DFT results

[TASK on r2SCAN geometries] MgZnO2 (Pmc21) with F on 1.56% of the O sites (6.6×10²⁰ cm⁻³), ordered alloy, periodic array of neutral dopants, site beside 2 Mg and 2 Zn, at the undoped r2SCAN lattice, site symmetry m, no spin-orbit coupling (remark: the same calculation in HSE06 missed its lab check; another form is close in energy, and other methods may prefer it): calculated energy gap change of the dopant-free host with an equal number of excess electrons in a homogeneous neutralizing background = -0.048 eV, optical gap widening in a charged cell of the undoped host with as many extra electrons and a uniform positive background = 0.652 eV, optical effective mass m*_opt of the dopant-free host with as many extra electrons and a uniform neutralizing background = 0.456 m_e, bare plasma frequency ω_p of the dopant-free host with equally many electrons in jellium = 1.41 eV